First-principles data

MS0 predicts that MnRhPtAl (F$\bar{4}$3m) (constrained to the MnCoPtAl lattice) has a density of states within about 0.2 eV of the Fermi level of 0.318 states/eV per atom, a mean Fermi velocity of 5.927 10⁵ m/s, a spin polarisation near the Fermi level of 26.46 % and a largest spin moment on one atom of 3.863 μB.
DFT (r2SCAN) gives La$_2$GaTe (R$\bar{3}$m) a resistivity from phonons at 300 K (in the basal plane) of 111.0 μΩ cm, a resistivity from phonons at 300 K (along c) of 242.4 μΩ cm, an electron-phonon coupling constant λ of 0.692 and an electrons' mean free path at 300 K of 2.468 nm.
DD-r2SCANH predicts that ScGaAl$_2$N$_4$ (P2/m) has a calculated smallest direct gap of 3.288 eV.
hybrid DFT (HSE06) gives Na3AgI3Br (Pm-3m) a calculated smallest direct gap of 3.076 eV, a hole mass (harmonic mean over directions) of 0.473 m_e, a shear modulus (Hill average) of 9.88 GPa, a Young's modulus (Hill average) of 25.59 GPa, an elastic constant C11 of 37.31 GPa and an elastic constant C12 of 12.59 GPa.
MACE-MPA-0 (machine-learned potential) gives Si5C (P3m1) (+1.6% biaxial strain in the (0001) plane) (remark: without LO-TO splitting) a highest zone-center phonon of 633 cm⁻¹.
MS-PBEl gives ordered Hf$_{0.5}$Ti$_{0.5}$Al (P4/mmm) (+3% shear, axes [001] and [110]) a density of states within about 0.2 eV of the Fermi level of 0.752 states/eV per atom, a mean Fermi velocity of 4.371 10⁵ m/s, an energy relative to the unstrained cell of 5.353 meV/atom and a shear stress of 3.262 GPa.
DFT-PBEsol gives In$_4$RhCu (I422) a lowest optical phonon at the zone centre (negative if imaginary) of 81.75 cm⁻¹.
DFT (r2SCAN) predicts that ordered GaP$_{0.6}$Sb$_{0.4}$ (R3m) (under biaxial strain of +2% in the (11$\bar{2}$0) plane) has a lowest optical phonon at the zone centre (negative if imaginary) of 41.27 cm⁻¹.